With DFT (r2SCAN), we obtain for PdCu₄Ge in C2/m, monoclinic a mean Bader charge on palladium atoms of -0.42 e, a mean Bader charge on copper atoms of 0.09 e and a mean Bader charge on germanium atoms of 0.07 e. Calculations on FeNiRh₄In₂ in P4/mmm, tetragonal with DFT (r2SCAN) yield a site-resolved magnetic moment (Fe) of 3.49 μ_B, a site-resolved magnetic moment (Ni) of 1.05 μ_B and a site-resolved magnetic moment (Rh) of 0.54 μ_B. Calculations on Zr₂TaIn in P4/mmm, tetragonal with DFT (r2SCAN) yield a DOS at the Fermi level (SOC included) of 0.88 per eV per atom. Calculations on Fe₂InO₄ in C2/m, monoclinic with r²SCAN+U yield a mean Bader charge on iron atoms of 1.67 e, a mean Bader charge on indium atoms of 1.95 e and a mean Bader charge on oxygen atoms of -1.32 e. Calculations on Ba₂GeSe₄ in Ama2, orthorhombic with r²SCAN+rVV10 shifted to the HSE06 gap yield a long-wavelength refractive index of 2.34, an ion-clamped dielectric constant of 5.46, a refractive index at 589 nm of 2.49, a Δn(λ → ∞) of 0.071, a birefringence at 589 nm of 0.087 and a constringence of 11. With r²SCAN+U, we obtain for CrP₂O₇ in P-1, triclinic an effective mass of electrons of 4.40 m_0. With r²SCAN+rVV10 shifted to the HSE06 gap, we obtain for C₃H₅N₅O₆ in P-1, triclinic a long-wavelength refractive index of 1.80, an ion-clamped dielectric constant of 3.24, a refractive index at 589 nm of 1.88, a Δn(λ → ∞) of 0.337, a birefringence at 589 nm of 0.459 and a constringence of 12. Calculations on Cs₃Zr₂I₉ in P6₃/mmc, hexagonal with r²SCAN+rVV10 yield a mean Bader charge on cesium atoms of 0.84 e, a mean Bader charge on zirconium atoms of 1.68 e and a mean Bader charge on iodine atoms of -0.65 e. Calculations on Er₂Ni₂In in P4/mbm, tetragonal with DFT (r2SCAN) yield a bulk resistivity times mean free path along the axis where the product is largest of 18.0 ×10⁻¹⁶ Ω m². With DFT (r2SCAN), we obtain for Ba₂Mg₄Sn₃Bi in P-4m2, tetragonal an electric field gradient (EFG) V_zz at barium nuclei of 3.70 ×10²¹ V/m², a barium electric field gradient (EFG) asymmetry parameter of 0.52, an absolute value of eQV_zz/h at the barium nucleus of 21.1 MHz, a frequency of the uppermost Ba NQR line of 11.0 MHz, an electric field gradient (EFG) V_zz at bismuth nuclei of -53.3 ×10²¹ V/m² and a bismuth electric field gradient (EFG) asymmetry parameter of 0.00. Calculations on LiFe₂P₃O₁₀ in P2₁/m, monoclinic with r²SCAN+U shifted to the HSE06 gap yield a long-wavelength refractive index of 1.68, an ion-clamped dielectric constant of 2.82, a refractive index at 589 nm of 1.69, a Δn(λ → ∞) of 0.012, a birefringence at 589 nm of 0.013 and a constringence of 63. With DFT (r2SCAN), we obtain for AgPdS₄ in P2/c, monoclinic a position of the reflectivity dip of 440 nm and a dip reflectivity R_dip of 26 %.